First-principles data

Crystal  Space group  Method  Density of states within about 0.4 eV of the Fermi level [states/eV per atom]
Ta-Nb-Al compound TaNb2Al9  Immm, #71  TPSS  0.175